We ran r2SCAN on Mo6RhAg (Pm-3) and found that its density ρ is 10.54 g/cm^3, its mean nearest-neighbour distance is 2.533 angstrom, its lattice constant a is 4.986 angstrom and its avg. NN distance at the Rh site (12 neighbors) is 2.777 angstrom.
We ran r2SCAN on Rh2Mn2Ca2As3P (C2) and found that its density ρ is 6.365 g/cm^3, its mean nearest-neighbour distance is 2.476 angstrom, its lattice constant a is 5.727 angstrom, its b-axis lattice constant is 10.36 angstrom, its c is 5.732 angstrom and its conventional unit-cell parameter β is 90.37 deg.
When Mg2SrK2S4 (C2/m) is calculated with HSE06, the density ρ is 2.313 g/cm^3, the mean nearest-neighbour distance is 2.674 angstrom, the lattice constant a is 16.13 angstrom, the b-axis lattice constant is 4.161 angstrom, the c is 7.950 angstrom and the conventional unit-cell parameter β is 112.8 deg.
When Ca4AsTe2Cl (I4/mmm) is calculated with r2SCAN, the density ρ is 3.648 g/cm^3, the mean nearest-neighbour distance is 2.985 angstrom, the lattice constant a is 6.120 angstrom, the c is 12.78 angstrom and the avg. NN distance at the As site (6 neighbors) is 2.989 angstrom.
We ran HSE06 on Pb2BaO3 (Immm) and found that its density ρ is 8.826 g/cm^3, its mean nearest-neighbour distance is 2.613 angstrom, its lattice constant a is 3.753 angstrom, its b-axis lattice constant is 5.319 angstrom, its c is 11.30 angstrom and its avg. NN distance at the Pb site (6 neighbors) is 2.642 angstrom.
We ran r2SCAN on A15 V3Ir (Pm-3n) and found that its density ρ is 10.65 g/cm^3, its mean nearest-neighbour distance is 2.448 angstrom, its lattice constant a is 4.756 angstrom and its average distance between V and its 14 nearest neighbours is 2.764 angstrom. As measured, V3Ir (Pm-3n) has a = 4.785 Å (Cr3Si type).
When PdRh2Ti3 (P4/mmm) is calculated with r2SCAN, the density ρ is 8.369 g/cm^3, the mean nearest-neighbour distance is 2.689 angstrom, the lattice constant a is 2.935 angstrom, the c is 10.50 angstrom and the avg. NN distance at the Rh site (12 neighbors) is 2.765 angstrom.
We ran HSE06 on Ga2B2AsPSb2 (C2) and found that its density ρ is 5.440 g/cm^3, its mean nearest-neighbour distance is 2.194 angstrom, its lattice constant a is 11.82 angstrom, its b-axis lattice constant is 5.466 angstrom, its c is 5.397 angstrom and its conventional unit-cell parameter β is 116.6 deg.
When Pt2VS6 (C2/m) is calculated with r2SCAN+D3(BJ), the density ρ is 6.060 g/cm^3, the mean nearest-neighbour distance is 2.383 angstrom, the lattice constant a is 11.39 angstrom, the b-axis lattice constant is 3.458 angstrom, the c is 9.768 angstrom and the conventional unit-cell parameter β is 115.5 deg.
We ran r2SCAN on In2Sc2C (R-3m) and found that its density ρ is 5.446 g/cm^3, its mean nearest-neighbour distance is 2.503 angstrom, its lattice constant a is 3.363 angstrom, its c is 30.97 angstrom and its avg. NN distance at the C site (6 neighbors) is 2.288 angstrom.
We ran r2SCAN on ZnMg3Se3Te (Pm) and found that its density ρ is 3.861 g/cm^3, its mean nearest-neighbour distance is 2.542 angstrom, its lattice constant a is 6.899 angstrom, its b-axis lattice constant is 4.260 angstrom, its c is 7.357 angstrom and its conventional unit-cell parameter β is 90.29 deg.
We ran r2SCAN on HgCd2MgSe4 (I-42m) and found that its density ρ is 5.609 g/cm^3, its mean nearest-neighbour distance is 2.608 angstrom, its lattice constant a is 6.089 angstrom, its c is 12.23 angstrom and its avg. NN distance at the Se site (4 neighbors) is 2.641 angstrom.
When CrP2 (P-6m2) is calculated with r2SCAN, the density ρ is 4.389 g/cm^3, the mean nearest-neighbour distance is 2.217 angstrom, the lattice constant a is 3.196 angstrom, the c is 4.874 angstrom and the average distance from the P site to its first coordination shell is 2.183 angstrom.
We ran r2SCAN on strontium aluminum niobate (Fm-3m) (-1% (001) biaxial strain) and found that its density ρ is 5.566 g/cm^3, its mean nearest-neighbour distance is 2.072 angstrom, its minimum distance from O to its nearest neighbors is 1.886 angstrom, its distance from O to its farthest first-shell neighbor is 1.991 angstrom and its (001) out-of-plane strain is 0.758 %.
We ran r2SCAN+D3(BJ) on Bi4SSe3Te2 (R3m) and found that its density ρ is 7.452 g/cm^3, its mean nearest-neighbour distance is 2.931 angstrom, its lattice constant a is 4.207 angstrom, its c is 59.31 angstrom and its average distance from the Bi site to its first coordination shell is 2.989 angstrom.
When Al3Ni2Ru (P-3m1) is calculated with r2SCAN, the density ρ is 6.739 g/cm^3, the mean nearest-neighbour distance is 2.504 angstrom, the lattice constant a is 4.107 angstrom, the c is 5.050 angstrom and the avg. NN distance at the Ru site (8 neighbors) is 2.529 angstrom.
When Al7In (Fm-3m) is calculated with r2SCAN, the density ρ is 3.690 g/cm^3, the mean nearest-neighbour distance is 2.891 angstrom, the lattice constant a is 8.177 angstrom and the avg. NN distance at the Al site (12 neighbors) is 2.891 angstrom.
When calcium titanium oxide (Imma) is calculated with HSE06, the density ρ is 4.060 g/cm^3, the mean nearest-neighbour distance is 2.021 angstrom, the lattice constant a is 5.412 angstrom, the b-axis lattice constant is 7.589 angstrom, the c is 5.414 angstrom and the avg. NN distance at the Ti site (6 neighbors) is 1.944 angstrom. In experiments on CaTiO3 (orthorhombic phase II, Pnma), the density is 4.1 g/cm³ (298 K).
We ran r2SCAN on ZnCa2O2Br2 (C2/m) and found that its density ρ is 4.103 g/cm^3, its mean nearest-neighbour distance is 2.284 angstrom, its lattice constant a is 11.24 angstrom, its b-axis lattice constant is 3.815 angstrom, its c is 7.565 angstrom and its conventional unit-cell parameter β is 122.7 deg.
When Cd3Sn2S2Te3 (R-3m) is calculated with PBEsol, the density ρ is 6.666 g/cm^3, the mean nearest-neighbour distance is 2.883 angstrom, the lattice constant a is 4.190 angstrom, the c is 50.21 angstrom and the average distance from the Cd site to its first coordination shell is 2.921 angstrom.
We ran PBEsol on In2Sc3N5 (I4/mmm) and found that its density ρ is 6.120 g/cm^3, its mean nearest-neighbour distance is 2.238 angstrom, its lattice constant a is 3.209 angstrom, its c is 22.89 angstrom and its avg. NN distance at the In site (6 neighbors) is 2.289 angstrom.
We ran r2SCAN on CoCu3 (R-3m) and found that its density ρ is 9.014 g/cm^3, its mean nearest-neighbour distance is 2.458 angstrom, its lattice constant a is 8.049 angstrom, its c is 2.458 angstrom and its avg. NN distance at the Co site (8 neighbors) is 2.462 angstrom.
When La2LuAlO6 (P21/c) is calculated with r2SCAN, the density ρ is 7.485 g/cm^3, the mean nearest-neighbour distance is 2.052 angstrom, the lattice constant a is 5.627 angstrom, the b-axis lattice constant is 5.675 angstrom, the c is 9.739 angstrom and the conventional unit-cell parameter β is 124.8 deg.
We ran r2SCAN on AgNi2Sb (Fm-3m) and found that its density ρ is 9.955 g/cm^3, its mean nearest-neighbour distance is 2.659 angstrom, its lattice constant a is 6.141 angstrom and its avg. NN distance at the Ag site (8 neighbors) is 2.659 angstrom.